HfMg2MnO6 [R3] by r2SCAN+U shifted to the HSE06 gap => static refractive index n(0) 2.14, high-frequency dielectric constant 4.59, index of refraction n for 589 nm light 2.23, long-wavelength birefringence 0.004, 589 nm birefringence 0.009, constringence 16
Br4CsTlZn [P21/m] by r2SCAN+rVV10 shifted to the HSE06 gap => static refractive index n(0) 1.91, high-frequency dielectric constant 3.65, index of refraction n for 589 nm light 1.96, long-wavelength birefringence 0.046, 589 nm birefringence 0.051, constringence 25
MgAl2(AsO4)2(OH)2·8H2O [P-1] by r2SCAN shifted to the HSE06 gap => static refractive index n(0) 1.56, high-frequency dielectric constant 2.44, index of refraction n for 589 nm light 1.57, long-wavelength birefringence 0.019, 589 nm birefringence 0.020, constringence 72
F6NbTl [Fm-3m] by r2SCAN shifted to the HSE06 gap => static refractive index n(0) 1.46, high-frequency dielectric constant 2.12, index of refraction n for 589 nm light 1.47, constringence 39, E_onset (direct absorption, α = 1/μm) 7.57 eV, computed energy difference ΔE (absorption onset minus band gap) 2.18 eV
BCl4K [P21/m] by r2SCAN+rVV10 shifted to the HSE06 gap => static refractive index n(0) 1.61, high-frequency dielectric constant 2.60, index of refraction n for 589 nm light 1.63, long-wavelength birefringence 0.015, 589 nm birefringence 0.016, constringence 56
AuBa2BrO2 [R-3m] by r2SCAN+rVV10 shifted to the HSE06 gap => static refractive index n(0) 1.92, high-frequency dielectric constant 3.70, index of refraction n for 589 nm light 1.98, long-wavelength birefringence 0.013, 589 nm birefringence 0.012, constringence 23
BaCuAs [P-6m2] by r2SCAN+rVV10 shifted to the HSE06 gap => static refractive index n(0) 3.37, high-frequency dielectric constant 11.3, index of refraction n for 589 nm light 5.17, long-wavelength birefringence 0.496, 589 nm birefringence 1.140, E_onset (direct absorption, α = 1/μm) 1.48 eV
La3SbSe6 [Cmc21] by r2SCAN+rVV10 shifted to the HSE06 gap => static refractive index n(0) 2.89, high-frequency dielectric constant 8.38, index of refraction n for 589 nm light 3.48, long-wavelength birefringence 0.285, 589 nm birefringence 0.901, E_onset (direct absorption, α = 1/μm) 1.75 eV
Hf2La2O5Te2 [I4/mmm] by r2SCAN shifted to the HSE06 gap + spin-orbit coupling => static refractive index n(0) 2.48, high-frequency dielectric constant 6.16, index of refraction n for 589 nm light 2.72, long-wavelength birefringence 0.059, 589 nm birefringence 0.136, E_onset (direct absorption, α = 1/μm) 1.93 eV
CsPuTe2 [R-3m] by r2SCAN+rVV10 shifted to the HSE06 gap => static refractive index n(0) 2.39, high-frequency dielectric constant 5.71, index of refraction n for 589 nm light 2.79, long-wavelength birefringence 0.223, 589 nm birefringence 0.573, E_onset (direct absorption, α = 1/μm) 2.10 eV
Na2Pb3S4 [C2/m] by r2SCAN shifted to the HSE06 gap + spin-orbit coupling => static refractive index n(0) 2.82, high-frequency dielectric constant 7.97, index of refraction n for 589 nm light 3.50, long-wavelength birefringence 0.355, 589 nm birefringence 0.781, E_onset (direct absorption, α = 1/μm) 1.85 eV
Co2CuF8Sr [Cmmm] by r2SCAN+U shifted to the HSE06 gap => static refractive index n(0) 1.51, high-frequency dielectric constant 2.28, index of refraction n for 589 nm light 1.53, long-wavelength birefringence 0.071, 589 nm birefringence 0.086, constringence 43